Computed values

AlAsCdSe (R3m) | r2SCAN+rVV10 | calculated bandgap: 1.6 eV